The reaction O-H* + HfCl4 → O-HfCl3* + HCl at a full inhibitor layer of butanethiol (bound by BuSH + OH* → C4H9S* + H2O; 3.1 per nm²) on amorphous Ta2O5 surface bearing 4.7 OH groups per nm² (lateral cell area 1.27 nm², under 10 Pa of gas) was studied in transition-state theory on HSE06-D3(BJ)//r²SCAN+rVV10 (remark: not checked against measurements; an unconfirmed saddle; one patch of a glass that a learned potential made; the slab has a lower form; with estimated vibrations), where its log10 of the net rate per site in s⁻¹ at 150 °C, for this reaction in the absence of competing ones equals 2.3, its log10 of the net rate per site in s⁻¹ at 250 °C, for this reaction in the absence of competing ones equals 3.9 and its log10 of the net rate per site in s⁻¹ at 350 °C, for this reaction in the absence of competing ones equals 4.1.

Within r²SCAN+rVV10//rev-vdW-DF2, the reaction SiH4* → SiH3* + H* on Ni/Si-terminated NiSi(111) precovered with 1.3 (Cp) per nm² (1.54 nm² cell) (remark: the same calculation in rev-vdW-DF2 missed its lab check on clean surfaces' barriers; the barrier may be too low, as DFT didn't follow the whole path; the top lies below the separated reactants or products) is found to have an activation energy of the reverse reaction from the separately adsorbed products of 1.43 eV and a transition-state energy referenced to the vapour-phase reactant of -0.31 eV.

Within DD-PBE0 on HSE06 geometries, Mg on Zn's site next to Zn on Ga's site in InGaZnO4 in P2/m (Ga and Zn ordered in rows, charge 0, spin 1/2, about C1 symmetry, nucleus: Mg with 5 O at 1.96 to 2.10 Å, part of the defect, 2.04 Å from the atom with the most spin) (remark: the isotropic part lacks core polarization) is found to have an isotropic part of the ²⁵Mg hyperfine tensor of 2.76 MHz and an anisotropic ²⁵Mg hyperfine coupling constant b (A∥ = a + 2b) of -0.26 MHz.

the second transition state in the aqueous cleavage of the Si-N bond of Si(NH2)3-N(SiH3)2 (a cluster model of silicon nitride) by water (helped by H3PO4) (3 further explicit waters, etchant at 1 mol/L, associative path; at this point: 2 H transfers) was studied in ωB97M-V/SMD//B3LYP-D4, where its Si-N Wiberg bond order (bond to the leaving group) equals 0.70, its net atomic charge of the silicon centre from intrinsic atomic orbitals equals 1.72 e and its charge of the departing N atom in the intrinsic atomic orbital basis equals -1.34 e.

Within DD-PBE0 on r²SCAN geometries, interstitially incorporated Sn in amorphous Si3N4 (mean of per-cell minimum-energy sites) (remark: not checked against measurements; a learned potential made the glass; the guest binds to a flaw of the glass in some cells; charge or spin leaves the guest in some cells; an electronic state is unsure; this method may prefer other sites; a charge between them is left out, as it didn't stay on the guest) is found to have a (4+/2+) transition level above the valence band of 0.45 eV.

Within r²SCAN on r²SCAN+rVV10 geometries, a surface Ti atom (bonded to 6 O, and to F of the adsorbate; 1.5 Å below the adsorbate-free surface's top heavy atom) beside reacted F2 (split into 2 × F (on Ti)) on clean anatase TiO2(101) (adsorption density 0.86 nm⁻²) (remark: other products may be lower) is found to have a Ti Bader charge (ground state) of 2.32 e and a Bader charge on Ti in the core-hole state, including the charge of the hole of 2.11 e.

Within RPBE on r²SCAN+rVV10 geometries, one Cu atom on free-standing pristine monolayer h-BN, at 2% biaxial tension (remark: not checked against measurements) is found to have a through-plane migration barrier across the sheet from the landing site of 6.32 eV.

MoF6 adsorbed on a full inhibitor layer of butylphosphonic acid (bound by BuPO3H2 → PC4H10O3* + ½ H2; 5.6 per nm²) on clean TiN (100) facet (lateral cell area: 1.78 nm²) was studied in rev-vdW-DF2//r²SCAN+rVV10 (remark: not checked against measurements; the adsorbed precursor is ionized, so this holds only at about one per cell), where its molecular ΔE_ads (negative for binding) equals -0.96 eV.

Within RPBE//rev-vdW-DF2, the surface reaction RuF5(ads) + BH2(ads) → RuF4(ads) + BH2F(ads) on Ru(0001) (remark: further bonds break past the saddle) is found to have an activation barrier from reactants adsorbed at infinite separation of 0.46 eV.

Within harmonic transition-state theory on rev-vdW-DF2, the elementary step CH3C(CH)NCCHN* → CH3C(CH)NC* + HCN* on CoSi(100) with mixed Co/Si termination (remark: this method missed its lab check on barriers) is found to have a lg(k_fwd/s⁻¹) at 200 °C of 1.9, a lg(k_fwd/s⁻¹) at 300 °C of 4.0, a lg(k_fwd/s⁻¹) at 400 °C of 5.5 and a 300 °C reverse rate constant per site at unit coverages, log10(k/s⁻¹) of 4.7.

the gas-phase reaction Al(CH3O)(CH3)2 → AlH(CH3)2 + HCHO was studied in transition-state theory on ωB97M-V//PBE0-D3(BJ) with Lindemann falloff (remark: this method missed its lab check on main-group rates; the saddle lies below the separated products), where its log10 k(T, p) in s⁻¹ for T = 300 °C, p = 100 Pa, bath gas N2 equals -4.7.

cleavage of hydrogen from surface-bound CH2OH, with CHOH and H both staying adsorbed, on NbSi2(10-12) terminated by silicon was studied in optB88-vdW//rev-vdW-DF2 (remark: not checked against measurements; the surface itself rearranges), where its reaction energy with each species adsorbed separately equals 0.31 eV.

Within r²SCAN+rVV10, monoclinic (P21/c) HfO2 where Al occupies 3.12% of the cation sites and F occupies 1.56% of the anion sites (relaxed lattice parameters and positions (zero stress), one Hf31AlO63F SQS, no configurational averaging) is found to have a mass density ρ of 9.998 g/cc and an effective polar-mode frequency of 346 1/cm.

Within r²SCAN with half a core hole, an O atom (neighbours In at 2.10 Å (which has 5 O), In at 2.12 Å (5 O), In at 2.12 Å (5 O), In at 2.52 Å (6 O); 2.74 Å from the defect) at an O vacancy (charge +2; the missing O was bonded to 3 In and 1 Zn; nearest metals In at 2.3 Å, In at 2.4 Å, In at 2.4 Å, Zn at 2.7 Å and Ga at 3.6 Å) in amorphous oxide with a metal composition of In:Ga:Zn = 4:1:1 (broadened by 1 eV, energy scale aligned to the experimental peak of ZnO) (remark: not checked against measurements; a learned potential made the glass; includes a lasting rearrangement of the glass) is found to have an O K-edge absorption cross section at the 1st of 3 peaks of 1.11 Mb, an O K-edge XAS peak cross-section (peak 2 of 3) of 0.72 Mb and an O K-edge absorption cross section at the 3rd of 3 peaks of 0.69 Mb.

the Zr(OH)3-OSi(OH)3 + OH⁻ reaction in water (Zr–O bond breaking, Zr silicate cluster model) (3 additional explicit water molecules, 1 M etchant, hydrolysis) was studied in PBE0-D3(BJ)/SMD//B3LYP-D4 (remark: this method missed its lab check; the metal has fewer neighbors than in many solids, so may react far more easily than its film; the metal may hold too few waters; ωB97M-V's barriers on metals are below measured ones; forms with a further bridge, which can be much lower, were left out), where its activation free energy at 25 °C (largest rise from the reactants or any earlier minimum) equals 39.0 kJ/mol and its log10 k (Eyring, per bond, k in s⁻¹, 25 °C, 1 M etchant) equals 6.0.

the Σ59 (7-13)[11-2] symmetric tilt grain boundary in rock-salt MgO was studied in GGA-PBEsol (remark: not checked against measurements), where its separation energy equals 1.63 J/m^2.

Within r²SCAN + transition-state theory with r²SCAN vibrations, RhSi in P213 (0.2 at.% Si-rich) (remark: this method missed its lab check on diffusion in compounds; a lower path may exist) is found to have a local Arrhenius slope −k_B ∂ln D/∂(1/T) at 300 °C for net-transport, non-tracer D of whole formula units of 2.81 eV, a log10[D_f.u. (cm² s⁻¹)] for net mass transport of complete formula units, not tracer diffusion, at 100 °C of -40.0, a log10[D_f.u. (cm² s⁻¹)] for net mass transport of complete formula units, not tracer diffusion, at 300 °C of -26.7, a log10[D_f.u. (cm² s⁻¹)] for net mass transport of complete formula units, not tracer diffusion, at 400 °C of -23.0, a D_0(formula unit), net transport, not tracer of 0.01 cm²/s and an activation volume ΔV* of the net-transport diffusion coefficient of complete formula units (not a tracer coefficient) of 0.43 atomic volumes.

a superlattice of alternating (001) layers of anatase TiO2 and SiO2 (alternating layers 1 and 1 cation planes thick, no external stress, I-4m2 structure, ideal anatase setting with a ≤ b) was studied in GGA-PBEsol (remark: the same calculation in PBEsol on the r2SCAN+rVV10 structure missed its lab check), where its electronic contribution to the permittivity along a equals 4.91, its bb component of the electronic dielectric tensor equals 4.91 and its cc component of the high-frequency dielectric tensor ε_∞ equals 5.20.

Within rev-vdW-DF2, adsorbed Al atom on Co(0001) is found to have a d_min(Al–Co), adsorbate Al to surface Co of 2.38 angstrom.

Within PBE0-D4//rev-vdW-DF2, the sublimation 1/3 Zn3(C6H12NO)3(Me)3(s) → ZnC7H15NO(g) (C6H12NO has SMILES CC([O-])=NC(C)(C)C) (molecular solid, P-1, 2 f.u. per primitive cell) (remark: the same calculation in rev-vdW-DF2 missed its lab check on differences between like compounds) is found to have a static energy of sublimation ΔE_sub, phonons and molecular vibrations excluded of 113.9 kJ/mol and a latent heat of sublimation at 298 K, estimated by subtracting 2RT from the static energy of 108.9 kJ/mol.

Within transition-state theory on ωB97M(2)//PBE0-D3(BJ), the gas-phase reaction SnH3(nPr) → SnH2 + C3H8 (remark: not checked against measurements) is found to have a log10 of the high-pressure-limit rate constant in s⁻¹ at 200 °C of -12.2, a log10 of the high-pressure-limit rate constant in s⁻¹ at 300 °C of -7.7 and a log10 of the high-pressure-limit rate constant in s⁻¹ at 400 °C of -4.5.

HfI4 adsorbed on a full inhibitor layer of acetic acid (bound by AcOH + OH* → C2H3O2* + H2O; 3.4 per nm²) on amorphous SiO2 surface bearing 4.1 OH groups per nm² (lateral cell area 1.45 nm², under 10 Pa of gas) was studied in transition-state theory on optB88-vdW//r²SCAN+rVV10 (remark: not checked against measurements; one patch of a glass that a learned potential made; the slab has a lower form; with estimated vibrations), where its log10(θ) at adsorption-desorption equilibrium for the intact molecule, 250 °C, reactions ignored equals -0.2.

A pair made of C replacing O and C replacing Al (C_O–C_Al) in alpha-Al2O3 in R-3c (charge +3, atom: C with 2 O at 1.48 to 1.51 Å, 1 C at 1.49 Å and 1 Al at 2.16 Å, part of the defect) was studied in HSE06 ΔSCF on r²SCAN geometries (remark: such values missed their lab check), where its C 1s core-level binding energy shift relative to substitutional C on the Al site in charge state +1 equals -3.82 eV.

Within rev-vdW-DF2, CHCHCCHCH(ads) → CHCHC(ads) + C2H2(ads) on Mo(110) is found to have a r‡(C–C), breaking bond of 1.98 angstrom, a ν‡ (magnitude of the imaginary frequency, fixed slab) of 204 1/cm, a net atomic Bader charges summed over the adsorbate in the transition state of -2.31 e and a zero-point energy correction to the forward activation energy of -0.05 eV.

Within B2GP-PLYP-D3(BJ)//ωB97X-D3(BJ), the reaction AsH2I(g) + e⁻ → AsH2(g) + I⁻(g) (remark: not checked against measurements) is found to have a thermochemical onset at 0 K of -0.89 eV.

a substrate-free HfO2 film with a thickness of 8 cation layers, cut parallel to the (101) plane of the polar Pca21 crystal (polar axis ∥ c, double-sided NH3 adsorption at 1 per 36 Å² per face) was studied in one-shot HSE06 on r²SCAN+rVV10 orbitals and geometries (remark: not checked against measurements; it may have no barrier to the lower form; sensitive to the arrangement of H; only metastable; the k-mesh can miss a band edge), where its ionisation energy of the positively polarised face equals 4.28 eV, its ionization energy (IE) at the face with negative polarization charge equals 6.52 eV, its electron affinity (positive polarization face) equals 0.97 eV, its electron affinity (negative polarization face) equals 3.21 eV and its calculated band gap (counting any surface states) equals 3.3 eV.

A Ga atom (bonded to 5 O; 3.24 Å from the defect) at interstitial H (charge -1; as H on metal; nearest metals Ga at 1.6 Å, Ga at 1.7 Å, Ga at 2.5 Å, Ga at 2.6 Å and Ga at 3.2 Å) in Ga2O3 with an amorphous structure was studied in r²SCAN (remark: such values missed their lab check; a learned potential made the glass; usually not the lowest form at this charge), where its ⁷¹Ga C_Q equals -9.6 MHz and its quadrupolar asymmetry parameter η_Q equals 0.86.

Si in Fd-3m (sheared along [1-10] on (110), cell otherwise free to relax) was studied in r²SCAN, where its true (Cauchy) shear stress when sheared by 21% equals 8.99 GPa, its true (Cauchy) shear stress when sheared by 24.5% equals 9.65 GPa, its true (Cauchy) shear stress when sheared by 28% equals 10.1 GPa, its true (Cauchy) shear stress when sheared by 31.5% equals 10.4 GPa, its true (Cauchy) shear stress when sheared by 35% equals 10.5 GPa and its true (Cauchy) shear stress when sheared by 38.5% equals 10.5 GPa.

Within r²SCAN + Boltzmann transport with a constant mean free path, CrB-type NiB (r2SCAN-relaxed structure, a < c < b) (remark: this method missed its lab check) is found to have an ordinary Hall effect (OHE) coefficient in a weak a-axis magnetic field at 295 K (negative for electrons) of 0.815 ×10⁻¹⁰ m³/C, an ordinary Hall coefficient for B ∥ b and ω_cτ ≪ 1 at 295 K (R_H < 0 for electrons) of 3.02 ×10⁻¹⁰ m³/C, an ordinary weak-field Hall coefficient at 295 K with the field along the c axis (negative for electron-like carriers) of 0.751 ×10⁻¹⁰ m³/C and an orientationally averaged weak-field ordinary Hall coefficient at 295 K of 1.53 ×10⁻¹⁰ m³/C.

Within ωB97X-D3(BJ), gaseous CF2ClBr⁻ (doublet, anion of: bromochlorodifluoromethane) is found to have a Hirshfeld ρ_s(Cl) of 0.11 and a Hirshfeld ρ_s(Br) of 0.31.

As substituting for one Ir atom at a depth of 0.8 Å in Si-terminated IrSi(011) (unit cell with b < a < c, As leaves the site during geometry optimization) was studied in r²SCAN+rVV10 on rescaled rev-vdW-DF2 geometries (remark: the same calculation in rev-vdW-DF2 missed its lab check on pure metals; metastable, as the impurity lies lower away from the site; reference state: a whole plane shifted sideways, so it may depend on the slab's size), where its E_seg (vs. equivalent site 3.5 Å deep, negative when this site is preferred) equals -1.46 eV.

An N atom (in C3H10NSi; bonded to H and Si, and to Ta of the surface) of reacted SiMe3(NHSiMe3) (split into C3H10NSi (on Ta) and C3H9Si (on Ta)) on distorted cubic TaN(100) without adsorbates (adsorption density 0.65 nm⁻²) was studied in RPBE ΔSCF on r²SCAN+rVV10 geometries (remark: not checked against measurements; the thin slab distorts; the surface is metastable, as it has a lower form; the slab is probably too thin, so it may be 0.4 eV off; other products may be lower), where its core-level N 1s binding-energy shift (relative to N bonded to H and 2 Si in gaseous SiMe3(NHSiMe3), after adding the adsorbate-free surface's work function) equals -2.58 eV.